DFT (r2SCAN) run on orthorhombic hafnium dioxide [Pca2_1, orthorhombic], interstitial O (O_i), spin-polarized, total moment 1 μB at charge state -1 and 0 μB at charge state -2 (remark: one charge is never the lowest (negative U); such energies were too low in their lab check) finished: vertical emission energy if radiative (electron capture at charge -1) = 2.15 eV, vertical photoionization energy (hole release from charge -1) = 2.79 eV
HISS run on 3C-silicon carbide, Si-site Ag (AgSi), spin-polarized, total moment 2 μB at charge state -1 and 1 μB at charge state -2 (remark: the spin is unsure; such values missed their lab check) finished: vertical emission energy if radiative (electron capture at charge -1) = 0.09 eV, vertical photoionization energy (electron release from charge -2) = 0.68 eV, vertical emission energy if radiative (hole capture at charge -2) = 2.07 eV, vertical photoionization energy (hole release from charge -1) = 2.67 eV